Calculations on Ca2Mg3Cu (space group P63/mmc) with r2SCAN yield an interband ε2 (0.5 eV) of 102, an interband ε2 (0.75 eV) of 42, an interband ε2 (1 eV) of 37, an interband ε2 (1.25 eV) of 24, an interband ε2 (1.5 eV) of 17 and an interband ε2 (2 eV) of 6.9.

With r2SCAN+rVV10, we obtain for Sc5Sb4Te (space group I4/m, #87) an interband ε2 (3 eV) of 13 and an interband ε2 (5 eV) of 7.1.